Sc$_{3}$Se$_{4}$ (space group C2/m, monoclinic) was studied in r2SCAN+rVV10, where its atomic volume equals 22.6 Å³/atom. magnesium orthovanadate (Mg$_{3}$V$_{2}$O$_{8}$) (space group Cmce, orthorhombic) was studied in r2SCAN+U, where its atomic volume equals 11.0 Å³/atom.